PdSb2O4 (space group P4/ncc, #130) | r2SCAN | Fermi-level density of states 0.11 per eV per atom